First-principles data

1. KAgSe [P4/nmm, #129]: hybrid DFT (HSE06) calculated direct gap Eg,dir 1.368 eV
2. CsKSeF6 [P312, #149]: r2SCAN0 calculated direct gap Eg,dir 6.860 eV